Computed values

Calculations on KNi2PBr [I4mm] (at 4 GPa) with PBE yield a density of states within about 0.2 eV of the Fermi energy of 0.679 states/eV per atom. With PW91, we obtain for MoB [I41/amd] a density of states within about 0.2 eV of the Fermi energy of 0.334 states/eV per atom. With PBEsol, we obtain for Ni3Al4 [R-3m] (+2.25% shear deformation between [0001] and [1-100]) a density of states within about 0.2 eV of the Fermi energy of 0.569 states/eV per atom, a strain energy per atom of 1.264 meV/atom and a σ_shear of 1.410 GPa. Calculations on K2Ge2CS [P3m1] with PBE yield a density of states within about 0.2 eV of the Fermi energy of 0.711 states/eV per atom. With PBEsol, we obtain for LiAu2P2 [I4/mmm] a density of states within about 0.2 eV of the Fermi energy of 0.224 states/eV per atom. Calculations on AgNiCu2 [R-3m] with PBE yield a density of states within about 0.2 eV of the Fermi energy of 0.547 states/eV per atom and a mean magnitude of the group velocity on the Fermi surface of 5.333 10⁵ m/s. With r²SCAN, we obtain for ZrMo3C2N2 [P-3m1] (+3% (11-20) biaxial strain) a density of states within about 0.2 eV of the Fermi energy of 0.385 states/eV per atom, a strain energy per atom of 35.79 meV/atom and a ⟨σ∥⟩ (tension positive) of 17.04 GPa. Calculations on ScSbSeTe2 [R3m] (-2% (0001) biaxial strain) with PBE+D3(BJ) (remark: doubtful) yield a density of states within about 0.2 eV of the Fermi energy of 0.034 states/eV per atom. Calculations on KYCuO3 [Imm2] (constrained to the KScCuO3 lattice) with LDA yield a density of states within about 0.2 eV of the Fermi energy of 0.140 states/eV per atom. Calculations on PbGe2C [P3m1] (pressurized to 2 GPa) with rev-vdW-DF2 yield a density of states within about 0.2 eV of the Fermi energy of 0.489 states/eV per atom. Calculations on SrSn3 [Pm-3m] with MS2 (remark: doubtful) yield a density of states within about 0.2 eV of the Fermi energy of 0.372 states/eV per atom and a mean magnitude of the group velocity on the Fermi surface of 4.994 10⁵ m/s. Calculations on Ni2RuCuAl2 [P-4m2] with PBE yield a density of states within about 0.2 eV of the Fermi energy of 0.905 states/eV per atom.